strained cells' levels (r²SCAN, without spin-orbit coupling) gives MgZn4Te5 in P3m1 a valence-band deformation potential of 2.0 eV.